Calculated properties

a mean-field microkinetic model on r2SCAN+rVV10//rev-vdW-DF2 (worse than guessing on published processes) predicts that thermal atomic layer deposition of MoSi2 from Mo(CO)6 followed by SiH3CH3 on the Mo/Si-terminated (110) surface of tetragonal MoSi2 (doses: 10 Pa for 2 s then 100 Pa for 10 s, with 5 s purges) (remark: this model missed its lab check; growth from the precursor alone may be false; the model has no sink for the precursor's carbon, so any that stays limits growth; saturation is unsure, as dense layers rebuild the surface; no growth of MoSi2, with solid C favoured; that may be false, as this functional puts deposition too far uphill) has a net Mo loading per cycle at T = 100 °C of 0.00 atoms/nm², a net Si loading per cycle at T = 100 °C of 0.013 atoms/nm², a net Mo loading per cycle at T = 200 °C of 0.00 atoms/nm², a net Si loading per cycle at T = 200 °C of 0.00 atoms/nm², a net Mo loading per cycle at T = 300 °C of 0.00 atoms/nm² and a net Si loading per cycle at T = 300 °C of 0.00 atoms/nm².
a mean-field microkinetic model on optB88-vdW//rev-vdW-DF2 (worse than guessing on published processes) predicts that two-step (AB) thermal ALD of Mo on single-crystal Mo(110), A = Mo(CO)6, B = HCHO (doses: 10 Pa for 2 s then 100 Pa for 10 s, with 5 s purges) (remark: this model missed its lab check; the model has no sink for the precursor's carbon, so any that stays limits growth; saturation is unsure, as dense layers rebuild the surface; no growth of Mo, with solid C favoured; that may be false, as this functional puts deposition too far uphill) has a net Mo loading per cycle at T = 300 °C of 0.00 atoms/nm².